Mn₅BeTe₆ in Cm was studied in SCAN+rVV10 (remark: not the ground state; doubtful: it includes the strain energy of another functional's geometry), where its enthalpy of mixing ΔH_mix from the F4̄3m end members BeTe and MnTe equals 13.52 meV atom⁻¹.